Zr3Si (No. 86), calculated at 300 K by r²SCAN -> median free path (heat carriers) 55 nm, median speed (heat carriers) 2.9 km/s, median lifetime (heat carriers) 20 ps
Sr2(CN2)Cl2 (No. 12), calculated at 300 K by r²SCAN -> median free path (heat carriers) 21 nm, median speed (heat carriers) 2.3 km/s, median lifetime (heat carriers) 7.8 ps